DFT results

Q: What does HSE06 give for a Zr atom (bonded to 6 O at 2.00 to 2.64 Å and 1 Al at 2.89 Å; 1.8 Å from the defect's centre; 0.3 Å into the amorphous ZrO2 from the interface) at an O vacancy (charge 0; 0.5 Å into the amorphous Al2O3 from the interface) in a stack of amorphous ZrO2 on amorphous Al2O3 (remark: one small model of the interface)?
A: The ground-state intrinsic atomic orbital (IAO) charge on the zirconium atom is 1.40 e.

Task: estimate the HSE06 result for a Zr atom (bonded to 6 O at 1.99 to 2.47 Å; 2.3 Å from the defect's centre; 1.5 Å into the orthorhombic Hf0.5Zr0.5O2 from the interface) at an O vacancy (charge +2; 0.4 Å into the orthorhombic Hf0.5Zr0.5O2 from the interface) in a stack of Hf0.5Zr0.5O2 (orthorhombic, (100) orientation) on SiO2 (amorphous) (remark: one small model of the interface; the alloy is an ordered stand-in).
Answer: ground-state intrinsic atomic orbital (IAO) charge on the zirconium atom 1.65 e

Task: estimate the HSE06 result for a Zr atom (bonded to 6 O at 1.98 to 2.21 Å; 4.4 Å from the defect's centre; 4.9 Å into the amorphous Hf0.5Zr0.5O2 from the SiO2/Hf0.5Zr0.5O2 interface nearest the channel's upper face) at interstitial H (charge +1; 4.9 Å into the amorphous Hf0.5Zr0.5O2 from the SiO2/Hf0.5Zr0.5O2 interface nearest the channel's upper face) in a stack of Hf0.5Zr0.5O2/SiO2 on Si(001) (remark: one small model of the interface).
Answer: ground-state intrinsic atomic orbital (IAO) charge on the zirconium atom 1.60 e

Task: estimate the HSE06 result for a Zr atom (bonded to 6 O at 2.06 to 2.22 Å; 2.2 Å from the defect's centre; 1.4 Å into the orthorhombic Hf0.5Zr0.5O2 from the interface) at an O vacancy (charge 0; at the interface) in a stack of Hf0.5Zr0.5O2 (orthorhombic, (100) orientation) on Al2O3 (amorphous) (remark: one small model of the interface; the alloy is an ordered stand-in).
Answer: ground-state intrinsic atomic orbital (IAO) charge on the zirconium atom 1.42 e